| Formula | Space group | Method | Result |
|---|---|---|---|
| CoMoB3 | Cmcm | r2SCAN | average Bader volume of Mo 11.1 Å^3; average Bader volume of Co 9.2 Å^3; average Bader volume of B 7.1 Å^3 |
| AlGaCu2 | Pmmn | r2SCAN | average Bader volume of Cu 14.1 Å^3; average Bader volume of Ga 15.7 Å^3; average Bader volume of Al 8.4 Å^3 |
| C12H16MoO6S4 | P-1 | r2SCAN+rVV10 | average Bader volume of Mo 12.9 Å^3; average Bader volume of H 6.0 Å^3; average Bader volume of C 9.8 Å^3; average Bader volume of O 16.4 Å^3; average Bader volume of S 16.4 Å^3 |
| EuAlH5 | P212121 | r2SCAN | average Bader volume of Eu 18.8 Å^3; average Bader volume of Al 4.5 Å^3; average Bader volume of H 9.3 Å^3 |
| Sr4GeAs4 | P42/nmc | r2SCAN+rVV10 | average Bader volume of Sr 20.5 Å^3; average Bader volume of Ge 17.1 Å^3; average Bader volume of As 40.5 Å^3 |
| Rh2ZrHfSb2 | Pm | r2SCAN | average Bader volume of Hf 14.8 Å^3; average Bader volume of Zr 14.8 Å^3; average Bader volume of Rh 21.7 Å^3; average Bader volume of Sb 25.5 Å^3 |
| In5PdLa | P4/mmm | r2SCAN | average Bader volume of La 23.1 Å^3; average Bader volume of Pd 21.9 Å^3; average Bader volume of In 25.6 Å^3 |
| RbCuCl3 | C2/c | r2SCAN+U | average Bader volume of Rb 28.6 Å^3; average Bader volume of Cu 10.8 Å^3; average Bader volume of Cl 30.0 Å^3 |
| Fe2NaFrCl8 | C2/m | r2SCAN+U+rVV10 | average Bader volume of Fr 44.3 Å^3; average Bader volume of Na 9.1 Å^3; average Bader volume of Fe 11.2 Å^3; average Bader volume of Cl 34.0 Å^3 |
| LuFe5P3 | Pnma | r2SCAN | average Bader volume of Lu 13.1 Å^3; average Bader volume of Fe 10.8 Å^3; average Bader volume of P 16.5 Å^3 |
| monoclinic InTlS2 | - | r2SCAN+rVV10 | average Bader volume of Tl 30.0 Å^3; average Bader volume of In 18.3 Å^3; average Bader volume of S 29.8 Å^3 |
| Sr3CoON2 | P4/mmm | r2SCAN | average Bader volume of Sr 17.8 Å^3; average Bader volume of Co 19.6 Å^3; average Bader volume of O 18.2 Å^3; average Bader volume of N 17.8 Å^3 |
| NiLaBaS3 | Cmcm | r2SCAN+rVV10 | average Bader volume of Ba 26.4 Å^3; average Bader volume of La 20.5 Å^3; average Bader volume of Ni 13.8 Å^3; average Bader volume of S 28.7 Å^3 |
| PdRhZrHf | F-43m | r2SCAN | average Bader volume of Hf 14.1 Å^3; average Bader volume of Zr 13.7 Å^3; average Bader volume of Rh 22.7 Å^3; average Bader volume of Pd 21.0 Å^3 |
| Sr2Pt4GaSb3 | P-4m2 | r2SCAN | average Bader volume of Sr 18.8 Å^3; average Bader volume of Pt 25.6 Å^3; average Bader volume of Ga 16.3 Å^3; average Bader volume of Sb 22.5 Å^3 |
| GaFr3O3 | C2/m | r2SCAN+rVV10 | average Bader volume of Fr 36.2 Å^3; average Bader volume of Ga 9.7 Å^3; average Bader volume of O 17.8 Å^3 |